First-principles data

We ran TASK on an Al vacancy near the interface of SiO2 on the polar faces of Al0.25Ga0.75N (5.9 Å into the Al0.25Ga0.75N from interface 1, the metal face, (0001), of Al0.25Ga0.75N against SiO2, at a site bonded to 4 N) (remark: one site in one model; a metastable level in HSE06; the defect moves or rebonds away from this site; not converged with the cell's size; a broken-symmetry spin state; the same calculation in HSE06 missed its lab check) and found that its (+2/+1) charge transition level above the VBM of Al₀.₂₅Ga₀.₇₅N is 0.04 eV. We ran r2SCAN on a nitrogen dangling bond with two Ga neighbours and one Al neighbour plus an added F atom, near the interface of Si₃N₄ grown on the polar faces of Al₀.₂₅Ga₀.₇₅N (1.1 Å into the Al0.25Ga0.75N from interface 2, the N face, (000-1), of Al0.25Ga0.75N against Si3N4) (remark: one site in one model; a metastable level in HSE06; a lower structure may be missing; involves a charge at which the stack's own anions bond to each other; the carrier is trapped on other atoms nearby; the same calculation in HSE06 missed its lab check) and found that its (+4/+2) charge transition level above the VBM of Al₀.₂₅Ga₀.₇₅N is 0.27 eV, its (+2/+1) charge transition level above the VBM of Al₀.₂₅Ga₀.₇₅N is 1.04 eV and its (+2/0) charge transition level above the VBM of Al₀.₂₅Ga₀.₇₅N is 0.96 eV. When nitrogen vacancy near the Al₂O₃/Al₀.₂₅Ga₀.₇₅N(0001) interface (3.5 Å into the Al0.25Ga0.75N from interface 2, the N face, (000-1), of Al0.25Ga0.75N against Al2O3, at a site bonded to 4 Ga) is calculated with HSE06 (remark: one site in one model; this method missed its lab check), the (+1/-1) charge transition level above the VBM of Al₀.₂₅Ga₀.₇₅N is 3.34 eV, the energy from the +1/-1 defect transition level up to the Al₀.₂₅Ga₀.₇₅N CBM is 0.38 eV, the E(+1/-1) − EV, with EV of amorphous Al₂O₃ is 4.38 eV and the Ec − E(+1/-1), amorphous Al₂O₃ is 1.06 eV.